Simulation summary

According to r²SCAN+rVV10, ordered Cs0.25Na0.75SrCl3 [#204] has a volume of 30.2 Å³/atom.

At the DFT-r2SCAN level, Ca1 Ga6 Y1 [#25] shows a volume of 19.8 Å³/atom.

According to DFT-r2SCAN, Ga3 Rh1 Sc3 Sn2 [#189] has a volume of 19.4 Å³/atom.

At the DFT-r2SCAN level, Sr2ScIr4Ge3 [P-4m2] shows a volume of 19.3 Å³/atom.

At the DFT-r2SCAN level, Ag1 Bi2 O6 Sb1 [#146] shows a volume of 14.7 Å³/atom.

According to r²SCAN+rVV10, Br8 Li1 Np1 Sn2 [#10] has a volume of 32.7 Å³/atom.

According to r²SCAN+rVV10, Ge3 Se1 Te2 [#59] has a volume of 25.2 Å³/atom.

At the r²SCAN+rVV10 level, Na3 Pu2 Te6 Y1 [#12] shows a volume of 32.0 Å³/atom.

According to r²SCAN+rVV10, Hg1 Li1 Na1 Se2 [#12] has a volume of 24.3 Å³/atom.

At the DFT-r2SCAN level, Ga3 Mn1 Rh4 [#166] shows a volume of 13.6 Å³/atom.

At the DFT-r2SCAN level, HoRh4B4 [P42/nmc] shows a volume of 11.5 Å³/atom.

At the DFT-r2SCAN level, Ag2 In1 Y8 [#12] shows a volume of 28.9 Å³/atom.